Computed values

zinc-blende GaAs (F-43m), Be on Ga's site next to a vacancy of As, in its lowest form at each charge; DD-r2SCAN; (0/2+) transition level above the valence band 0.26 eV; pressure coefficient of ε(+2/0) − E_V -90 meV/GPa; pressure dependence of the (+2/0) level depth below E_C, d(E_C − E_T)/dP 204 meV/GPa
WO3 (P21/c), interstitial Ni; DD-RSH-CAM (remark: a lower state may be missing; less sure for a partly filled d or f shell; a charge may not be stable; this method missed its lab check); (3+/4+) transition level above the valence band 0.87 eV; (3+/4+) transition level below the conduction band 2.99 eV; (2+/3+) triple donor level above the valence band 1.04 eV; (2+/3+) triple donor level below the conduction band 2.82 eV